Computed values

| crystal | system | method | remark | NQCC C_Q for ¹⁷O [MHz] |
|---|---|---|---|---|
| amorphous-phase InGaZnO4 | O atom (bonded to 2 Ga and 1 Zn; 2.96 Å from the defect) at an O vacancy holding one H (charge -1; as H on metal; the missing O was bonded to 1 Ga and 2 Zn; nearest metals Zn at 1.9 Å, Ga at 2.0 Å, Zn at 2.1 Å, Ga at 2.6 Å and Zn at 2.9 Å) | HSE06 on r2SCAN geometries | such values missed their lab check; a learned potential made the glass; metals trap two of the electrons, and in HSE06 such forms are almost never as stable as charge +1; includes a lasting rearrangement of the glass | 5.14 |